Compound & System & Functional & Remark & Result \\
\hline
the reaction Ir(EtCp)(CO)2* → Ir(CO)2* + (EtCp)* on Ir(111) precovered with 1.9 (EtCp) per nm² & 1.61 nm² cell & harmonic transition-state theory on RPBE//rev-vdW-DF2 & an adsorbate's ring lies on the surface, and has nearly left its metal; the barrier may be too high, as the path starts above the reactants' lowest state; may be too fast, as any rise to the separated fragments isn't counted; the reactant is unbound in this method, so this means little & log10(k$_{f}$/s⁻¹) at 200 °C 5.0; log10(k$_{f}$/s⁻¹) at 300 °C 6.5; log10(k$_{f}$/s⁻¹) at 400 °C 7.6 \\
reaction Al(dmap)I2* → Al(dmap)I* + I* on Al/Ni-terminated NiAl(110) & dmap: 1-dimethylamino-2-propoxide & harmonic transition-state theory on r²SCAN+rVV10//rev-vdW-DF2 & the same calculation in rev-vdW-DF2 missed its lab check on barriers; a bond is so stretched that an adsorbate may be little more than its pieces; the barrier may be too low, as DFT didn't follow the whole path & log10(k$_{f}$/s⁻¹) at 200 °C 11.3; log10(k$_{f}$/s⁻¹) at 300 °C 11.5; log10(k$_{f}$/s⁻¹) at 400 °C 11.6 \\
the reaction chd* → cyclo[CH2CHCHCHCHCH]* + H* on Mo(110) precovered with 2.9 (CH3)3CN per nm² & 1.75 nm² cell, chd: 1,3-cyclohexadiene & harmonic transition-state theory on optB88-vdW//rev-vdW-DF2 & the same calculation in rev-vdW-DF2 missed its lab check on clean surfaces' barriers; may be too fast, as any rise to the separated fragments isn't counted & log10(k$_{f}$/s⁻¹) at 200 °C 10.1; log10(k$_{f}$/s⁻¹) at 300 °C 10.6; log10(k$_{f}$/s⁻¹) at 400 °C 11.0 \\
(CH$_{3}$)$_{3}$CNH$_{2}$(ads) → CH$_{3}$C(CH$_{2}$)(CH$_{3}$)NH$_{2}$(ads) + H(ads) on MeCp-covered Rh(111) (1.9 MeCp/nm²) & in-plane cell area 1.57 nm² & harmonic transition-state theory on r²SCAN+rVV10//rev-vdW-DF2 & the same calculation in rev-vdW-DF2 missed its lab check on clean surfaces' barriers; the slab's lower magnetic state isn't used; may be too fast, as any rise to the separated fragments isn't counted & log10(k$_{f}$/s⁻¹) at 200 °C 5.3; log10(k$_{f}$/s⁻¹) at 300 °C 6.5; log10(k$_{f}$/s⁻¹) at 400 °C 7.4 \\
the reaction Ru(C2H5)(Cp)* → Ru(Cp)* + C2H5* on Ru(10-11) & - & harmonic transition-state theory on RPBE//rev-vdW-DF2 & an adsorbate's ring lies on the surface, and has nearly left its metal; the barrier may be too low, as DFT didn't follow the whole path; the barrier may be far too high, as the path may not begin at the reactant's lowest pose & log10(k$_{f}$/s⁻¹) at 200 °C 5.4; log10(k$_{f}$/s⁻¹) at 300 °C 6.6; log10(k$_{f}$/s⁻¹) at 400 °C 7.4 \\
COH* → OH* + C* over the Si-terminated HfSi(210) surface, axes b < c < a & - & harmonic transition-state theory on r²SCAN+rVV10//rev-vdW-DF2 & the same calculation in rev-vdW-DF2 missed its lab check on barriers & log10(k$_{f}$/s⁻¹) at 200 °C 6.2; log10(k$_{f}$/s⁻¹) at 300 °C 7.5; log10(k$_{f}$/s⁻¹) at 400 °C 8.4 \\
reaction H2* + Cl* → HCl* + H* on Si-terminated C54-TiSi2(111) precovered with 10.3 Cl per nm² & in-plane cell area 1.36 nm² & harmonic transition-state theory on r²SCAN+rVV10//rev-vdW-DF2 & the same calculation in rev-vdW-DF2 missed its lab check on clean surfaces' barriers; the surface itself rearranges; the layer rearranges into a lower form than its reference; an adsorbed state may be short-lived; the layer has a lower arrangement that the search missed; the barrier may be far too high, as the path may not begin at the reactant's lowest pose; may include a further rebuilding of the surface; a lower path, on which other bonds change too, may exist & log10 k$_{fwd}$ (s⁻¹ per site, unit coverages) at 200 °C -6.5; log10 k$_{fwd}$ (s⁻¹ per site, unit coverages) at 300 °C -3.7; log10 k$_{fwd}$ (s⁻¹ per site, unit coverages) at 400 °C -1.8; log10 of the reverse rate constant in s⁻¹ at 300 °C, per site at unit coverages -0.2 \\
the reaction Hf(CH3O)(MeCp)2(CH3)* + H* → Hf(MeCp)2(CH3)* + CH3OH* on Hf/N-terminated HfN(100) & - & harmonic transition-state theory on optB88-vdW//rev-vdW-DF2 & the same calculation in rev-vdW-DF2 missed its lab check on barriers; the barrier may be far too high, as the path may not begin at the reactant's lowest pose & log10 k$_{fwd}$ (s⁻¹ per site, unit coverages) at 200 °C -19.0; log10 k$_{fwd}$ (s⁻¹ per site, unit coverages) at 300 °C -13.6; log10 k$_{fwd}$ (s⁻¹ per site, unit coverages) at 400 °C -9.7; log10 of the reverse rate constant in s⁻¹ at 300 °C, per site at unit coverages 4.3 \\